Simulation summary

DFT (r2SCAN) run on PdAg (I41/amd) finished: reflectance (λ = 450 nm) = 53 %, reflectance (λ = 550 nm) = 59 %, reflectance (λ = 633 nm) = 62 %, reflectance (λ = 650 nm) = 63 %
DFT (r2SCAN) run on Hf2Co2Ga (Immm) finished: reflectance (λ = 450 nm) = 49 %, reflectance (λ = 550 nm) = 51 %, reflectance (λ = 633 nm) = 56 %, reflectance (λ = 650 nm) = 57 %
r²SCAN+rVV10 run on AuSnTe (Pca21) finished: reflectance (λ = 450 nm) = 57 %, reflectance (λ = 550 nm) = 56 %, reflectance (λ = 633 nm) = 57 %, reflectance (λ = 650 nm) = 57 %
DFT (r2SCAN) run on RuAuAl2 (Cmmm) finished: reflectance (λ = 450 nm) = 36 %, reflectance (λ = 550 nm) = 42 %, reflectance (λ = 633 nm) = 54 %, reflectance (λ = 650 nm) = 56 %
DFT (r2SCAN) run on Ca5Pd3 (I4/mcm) finished: reflectance (λ = 450 nm) = 48 %, reflectance (λ = 550 nm) = 52 %, reflectance (λ = 633 nm) = 63 %, reflectance (λ = 650 nm) = 63 %
DFT (r2SCAN) run on MgRh4Ga3 (R-3m) finished: reflectance (λ = 450 nm) = 48 %, reflectance (λ = 550 nm) = 48 %, reflectance (λ = 633 nm) = 50 %, reflectance (λ = 650 nm) = 50 %
DFT (r2SCAN) run on Ti2TaZnC (P4/mmm) finished: reflectance (λ = 450 nm) = 59 %, reflectance (λ = 550 nm) = 52 %, reflectance (λ = 633 nm) = 51 %, reflectance (λ = 650 nm) = 50 %
DFT (r2SCAN) run on La2Zn4Ga3Ge (P-4m2) finished: reflectance (λ = 450 nm) = 57 %, reflectance (λ = 550 nm) = 59 %, reflectance (λ = 633 nm) = 58 %, reflectance (λ = 650 nm) = 57 %